First-principles data

Task: estimate the PET-MAD-S 1.6 (machine-learned potential) result for hexagonal Ti2SnN (P6_3/mmc, No. 194).
Answer: bulk modulus 129 GPa

Task: estimate the DFT-PBEsol result for tetragonal CrFe2Ni9 (P4/mmm, No. 123).
Answer: elastic constant C13 179.0 GPa, elastic constant C33 324.4 GPa, elastic constant C44 153.8 GPa, largest spin moment on one atom 2.934 μB, Poisson's ratio (Hill average) 0.286 and longitudinal speed of sound in a polycrystal 6.479 km/s

Q: What does revTPSS give for tetragonal Zr2CrAg (P4/mmm, No. 123)?
A: The density of states within about 0.2 eV of the Fermi level is 1.020 states/eV per atom and the mean Fermi velocity is 3.019 10⁵ m/s.

Task: estimate the PET-OMat-S (machine-learned potential) result for monoclinic La4Co4AlGa (C2, No. 5).
Answer: volume 20.5 Å³ per atom

Q: What does DFT-PBEsol give for rhombohedral NaBrF6 (R-3m, No. 166) (remark: without LO-TO splitting)?
A: The highest zone-center phonon frequency is 569 cm⁻¹.

Q: What does mBEEF give for monoclinic KAuCdSe2 (P2/c, No. 13)?
A: The mean electron effective mass is 0.42 electron masses.

Task: estimate the HSEsol result for rhombohedral VBSe (R-3m, No. 166).
Answer: calculated band gap 0.00 eV

Task: estimate the DFT-PBEsol result for Ag4Sn3Se8 (R-3m) (-2.4% biaxial strain in the (11-20) plane, other dimensions held).
Answer: density of states within about 0.4 eV of the Fermi level 0.292 states/eV per atom, energy relative to the unstrained cell 13.69 meV/atom and mean in-plane stress, positive in tension -3.930 GPa

Task: estimate the DFT-r2SCAN result for tetragonal Sc5PdAl4 (P4/mmm, No. 123) (in the unit cell of Sc5PdGa4) (remark: doubtful).
Answer: density of states within about 0.2 eV of the Fermi level 0.354 states/eV per atom

Task: estimate the DFT-HSE06 result for triclinic C10H14O4Pt (P-1, No. 2).
Answer: calculated band gap 3.55 eV

Q: What does DFT-HSE06 give for trigonal CaAg2S2 (P-3m1, No. 164) (under 20 GPa pressure)?
A: The onset of strong absorption (10 per μm) is 4.132 eV, the reflectance at 589 nm is 20.56 %, the refractive index at 589 nm is 2.659, the extinction coefficient at 589 nm is 0.002, the refractive index at 193 nm is 2.643 and the extinction coefficient at 193 nm is 1.495.

Task: estimate the HSE06@PBE result for triclinic SnSiGeO6 (P1, No. 1) ((010) in-plane biaxial strain of +0.8%).
Answer: calculated band gap 4.87 eV

Q: What does MACE-MPA-0+D3(BJ) (machine-learned potential) give for tetragonal Ta4Ir5Bi5 (I-4, No. 82)?
A: The volume is 22.1 Å³ per atom.

Q: What does r2SCAN+D3(BJ) give for C6H7N3O3 (P21/c) (+1.6% biaxial strain in the (001) plane, other dimensions held)?
A: The energy relative to the unstrained cell is 0.758 meV/atom and the mean in-plane stress, positive in tension is 0.835 GPa.

Q: What does DFT-r2SCAN give for rhombohedral HfInS2 (R-3m, No. 166)?
A: The density of states within about 0.2 eV of the Fermi level is 0.389 states/eV per atom and the mean Fermi velocity is 6.279 10⁵ m/s.

Task: estimate the r2SCAN+D3(BJ) result for monoclinic Si3CSe8 (C2, No. 5).
Answer: formation energy -0.09 eV per atom